3C-carborundum (space group F-43m), gallium replacing carbon (GaC), charge state -1, free-carrier scattering neglected, defect concentration 1 × 10²⁰ cm⁻³
functional: HSE06 (partly with r2SCAN force constants) + T-matrix and Boltzmann transport
remark: the same calculation in r2SCAN missed its lab check on dopants that give free carriers; the defect's scattering is probably a little low; may not be converged in the phonon mesh
lattice thermal conductivity at room temperature with defect scattering from force-constant changes only: 306 W m-1 K-1